zinc-blende BeS (F-43m, cubic) was studied in GGA-PBEsol, where its mass per unit volume equals 2.406 g/cm3, its mean distance to the closest neighbouring atom equals 2.096 Å, its a equals 4.840 Å and its mean distance d$_{avg}$ of the 4 nearest atoms from the Be site equals 2.096 Å. Experiment gives it a density of 2.36 g/cm³ (ZnS type) and a = 4.865 Å (sphalerite, 298 K). Within HSE06 hybrid DFT, orthorhombic AsBrClCuLi$_4$ (Imm2, orthorhombic) is found to have a formation energy of -1.0 eV atom⁻¹. Within r2SCAN meta-GGA, CuAuHgSiSe4 (I-4) is found to have a max. Γ phonon freq. (computed cell) of 387.5 cm^-1. Within HSE06 hybrid DFT, SnTe2 (Fdd2) (on the lattice of GeTe2) is found to have a calculated band gap of 1.0 eV.